crystal, space group, theory, cohesive-energy deficit in the random-phase approximation (RPA) [eV per atom]
B3AsP2, Imm2, derived from diffusion Monte Carlo on cohesion (with LDA's fixed nodes) and from the RPA on formation and cohesion (on r2SCAN's orbitals), 0.25
dolomite (CaMg(CO3)2), -, derived from diffusion Monte Carlo on cohesion (with LDA's fixed nodes) and from the RPA on formation and cohesion (on r2SCAN's orbitals), 0.35
LiCl, P63/mmc, derived from diffusion Monte Carlo on cohesion (with LDA's fixed nodes) and from the RPA on formation and cohesion (on r2SCAN's orbitals), 0.22
chalcopyrite BeCN2, -, derived from diffusion Monte Carlo on cohesion (with LDA's fixed nodes) and from the RPA on formation and cohesion (on r2SCAN's orbitals), 0.22
Sb2O5, C2/c, derived from diffusion Monte Carlo on cohesion (with LDA's fixed nodes) and from the RPA on formation and cohesion (on r2SCAN's orbitals), 0.29
MgB3N3Se, P-1, derived from diffusion Monte Carlo on cohesion (with LDA's fixed nodes) and from the RPA on formation and cohesion (on r2SCAN's orbitals), 0.31
Be2AlF7, R-3, derived from diffusion Monte Carlo on cohesion (with LDA's fixed nodes) and from the RPA on formation and cohesion (on r2SCAN's orbitals), 0.25
BaAl2Sb2O7, R32, derived from diffusion Monte Carlo on cohesion (with LDA's fixed nodes) and from the RPA on formation and cohesion (on r2SCAN's orbitals), 0.25
B2As, C2/m, derived from diffusion Monte Carlo on cohesion (with LDA's fixed nodes) and from the RPA on formation and cohesion (on r2SCAN's orbitals), 0.34
B6As, Cmcm, derived from diffusion Monte Carlo on cohesion (with LDA's fixed nodes) and from the RPA on formation and cohesion (on r2SCAN's orbitals), 0.38
CaF2 (calcium fluoride), Fm-3m, derived from diffusion Monte Carlo on cohesion (with LDA's fixed nodes) and from the RPA on formation and cohesion (on r2SCAN's orbitals), 0.24
B2O3, R-3c, derived from diffusion Monte Carlo on cohesion (with LDA's fixed nodes) and from the RPA on formation and cohesion (on r2SCAN's orbitals), 0.44